Simulation summary

Calculations on Sc4AgZn (space group P4/mmm) with HSE06 yield a density of states within about 0.4 eV of the Fermi level of 0.939 states/eV per atom.

With GFN1-xTB (tight binding), we obtain for Ni on the Nb site (Ni_{Nb}) in 1T-niobium(IV) selenide (1 in 9) (remark: doubtful: it relaxed to a cell whose proportions differ from the given one's by over 8%) a density of states within about 0.4 eV of the Fermi level of 0.951 states/eV per atom.

With HISS, we obtain for a neutral S-on-Rh antisite (S_{Rh}) in FeRhS4 (space group P21/c) (24-atom cell) a density of states within about 0.4 eV of the Fermi level of 0.393 states/eV per atom.

Calculations on CaAuAl (space group P31m) with sX-LDA yield a density of states within about 0.4 eV of the Fermi level of 0.459 states/eV per atom.

With PBEsol, we obtain for a neutral Rh-on-Ir antisite (Rh_{Ir}) in Mo2IrRh5 (space group Amm2) (32-atom cell) a density of states within about 0.4 eV of the Fermi level of 0.772 states/eV per atom.

Calculations on a neutral Cu-on-Al antisite (Cu_{Al}) (site 1 of 7) in Pt4CuAl7 (space group R3m) (48-atom cell) with PBEsol yield a density of states within about 0.4 eV of the Fermi level of 0.390 states/eV per atom.

Calculations on As on the Si site (As_{Si}) (site 3 of 5) in VCoNi3Si7 (space group Amm2) (1 in 14) with HSE06 yield a density of states within about 0.4 eV of the Fermi level of 0.304 states/eV per atom.

With r2SCAN, we obtain for Sc on the Zr site (Sc_{Zr}) (site 2 of 3) in ordered Hf0.5Zr0.5C (space group P3m1) (1 in 9) a density of states within about 0.4 eV of the Fermi level of 0.152 states/eV per atom.

With MS1, we obtain for Ge on the Fe site (Ge_{Fe}) (site 1 of 2) in hexagonal BaFeO3 (1 in 6) a density of states within about 0.4 eV of the Fermi level of 0.205 states/eV per atom, a spin polarisation near the Fermi level of -75.08 %, a net spin moment of the cell of 14 μB and a largest spin moment on one atom of 3.897 μB.

With WC, we obtain for Fe5Co6Ga (space group Immm) a density of states within about 0.4 eV of the Fermi level of 0.819 states/eV per atom, a spin polarisation near the Fermi level of -57.31 % and a largest spin moment on one atom of 2.703 μB.

With r2SCAN+SOC, we obtain for Na substituting for Ti in D019 Ti3In (space group P63/mmc) (1 in 18) a density of states within about 0.4 eV of the Fermi level of 1.159 states/eV per atom.

Calculations on Hf5TaW2C8 (space group P2/m) with PBEsol yield a density of states within about 0.4 eV of the Fermi level of 0.261 states/eV per atom and an energy of mixing from Ta3WC4 and Hf3WC4 in the R-3m structure of -22.52 meV/atom.

With r2SCAN, we obtain for Ni2Pt2AlSi7 (space group Fmm2) a density of states within about 0.4 eV of the Fermi level of 0.174 states/eV per atom.

Calculations on Hf substituting for La (next to 3 Pt) in La8IrPt5 (space group I-4) (6.25% Hf) with MS-B86bl yield a density of states within about 0.4 eV of the Fermi level of 0.797 states/eV per atom.

With PBEsol, we obtain for BaIr2In9 (space group P6/mmm) a density of states within about 0.4 eV of the Fermi level of 0.263 states/eV per atom.

Calculations on a neutral Hf vacancy (next to 5 Co, 7 Cr and 4 Hf) in HfCrCo (space group Amm2) (36-atom cell) with r2SCAN+rVV10 yield a density of states within about 0.4 eV of the Fermi level of 1.039 states/eV per atom.

With LDA, we obtain for CsRbIrClBr5 (space group Imm2) a density of states within about 0.4 eV of the Fermi level of 0.871 states/eV per atom.

With LDA, we obtain for O on the N site (O_{N}) in ZrNbCN (space group P3m1) (25% O) a density of states within about 0.4 eV of the Fermi level of 0.317 states/eV per atom.

Calculations on Cu on the Pt site (Cu_{Pt}) (14-fold site) in Fe3Co3Pt2Ni2 (space group Pm) (1 in 6) with HSE06 (remark: doubtful: the cells may be in different spin or electronic states, so their differences needn't come from the stated change) yield a density of states within about 0.4 eV of the Fermi level of 0.302 states/eV per atom, a spin polarisation near the Fermi level of -34.28 %, a net spin moment of the cell of 52.87 μB and a largest spin moment on one atom of 3.327 μB.

With HISS, we obtain for Ge substituting for Al in Sr3Pt4Al4 (space group I-42m) (1 in 12) a density of states within about 0.4 eV of the Fermi level of 0.319 states/eV per atom.

With LDA, we obtain for a neutral Ga-site vacancy (V_{Ga}) in MgGa2 (space group Fd-3m) (48-atom cell) a density of states within about 0.4 eV of the Fermi level of 0.435 states/eV per atom.

Calculations on Ba5LaO6 (space group C2/m) with r2SCAN+D3(BJ)-ATM yield a density of states within about 0.4 eV of the Fermi level of 0.193 states/eV per atom.

Calculations on Pb substituting for Ag in Ba5Ag2Sn (space group Fmmm) (1 in 8) with r2SCAN+SOC yield a density of states within about 0.4 eV of the Fermi level of 0.880 states/eV per atom.

With rev-vdW-DF2, we obtain for ordered Ta0.5Nb0.5S2 (space group Pm) (remark: doubtful: the cells may differ in a second way, such as a distortion that only some of them made, so their differences needn't come from the stated change) a density of states within about 0.4 eV of the Fermi level of 0.674 states/eV per atom and an energy of mixing from TaS2 and NbS2 in the R3m structure of -2.338 meV/atom.

Calculations on neutral interstitial H (H_{i}) in Zr7In (space group Fm-3m) (32-atom cell) with HSE06 yield a density of states within about 0.4 eV of the Fermi level of 1.006 states/eV per atom.

Calculations on Hg on the Ga site (Hg_{Ga}) in Fe2NiGa (space group I4/mmm) (1 in 9) with mBEEF yield a density of states within about 0.4 eV of the Fermi level of 0.737 states/eV per atom, a spin polarisation near the Fermi level of -55.14 %, a net spin moment of the cell of 49.19 μB and a largest spin moment on one atom of 2.682 μB.

Calculations on Zn on the Pd site (Zn_{Pd}) (next to 12 Pd) in CoPd3 (space group P4/mmm) (1 in 24) with HSE06 yield a density of states within about 0.4 eV of the Fermi level of 0.331 states/eV per atom, a spin polarisation near the Fermi level of -30.02 % and a largest spin moment on one atom of 2.450 μB.

With r2SCAN+rVV10, we obtain for a neutral vanadium-on-Al antisite (next to 7 Fe and 7 V) in V3Fe3Al2 (space group R3m) (32-atom cell) (remark: doubtful) a density of states within about 0.4 eV of the Fermi level of 0.442 states/eV per atom, a spin polarisation near the Fermi level of -30.15 %, a net spin moment of the cell of 10.05 μB and a largest spin moment on one atom of 1.707 μB.

With HSE06, we obtain for Co on the Al site (Co_{Al}) in B20 PdAl (1 in 16) a density of states within about 0.4 eV of the Fermi level of 0.261 states/eV per atom, a spin polarisation near the Fermi level of 6.71 %, a net spin moment of the cell of 2.215 μB and a largest spin moment on one atom of 2.553 μB.

Calculations on Si on the Se site (Si_{Se}) (site 3 of 4) in 6R-tantalum(IV) selenide (space group R3m) (1 in 16) with HISS yield a density of states within about 0.4 eV of the Fermi level of 0.374 states/eV per atom.

With HSE06, we obtain for Cd on the In site (Cd_{In}) (next to 2 Ga and 10 In) in In6Ga (space group C2/m) (1 in 24) a density of states within about 0.4 eV of the Fermi level of 0.350 states/eV per atom.

With PBEsol, we obtain for neutral interstitial N (N_{i}) in Mg3Pt12Ag (space group P4/mmm) (32-atom cell) a density of states within about 0.4 eV of the Fermi level of 0.712 states/eV per atom.